compound & symmetry & case & functional & remark & result \\
\hline
wurtzite ZnO & P63mc & Ir on Zn's site, charge 0, spin 3/2, about C3v symmetry, nucleus: Zn with 4 O at 1.97 Å, 3.31 Å from the atom with the most spin, mean of 3 alike & r2SCAN on HSE06 geometries & - & quadrupole coupling eQVzz/h of ⁶⁷Zn 3.76 MHz; net spin on the atom (in its Voronoi cell) 0.005 electrons \\
corundum (aluminum oxide) & - & substitutional Zn impurity at the Al site complexed with a substitutional Zn impurity at the Al site, charge -1, spin 1/2, about C1 symmetry, nucleus: Zn with 6 O at 1.92 to 2.16 Å, part of the defect, 2.08 Å from the atom with the most spin & HSE06 & HSE06, which gave the structure, may spread the hole too far & quadrupole coupling eQVzz/h of ⁶⁷Zn 20.2 MHz; field-gradient asymmetry η 0.32; net spin on the atom (in its Voronoi cell) 0.071 electrons; net s spin on the atom (in its PAW sphere) -0.010 electrons; net p spin on the atom (in its PAW sphere) -0.012 electrons; net d spin on the atom (in its PAW sphere) 0.093 electrons \\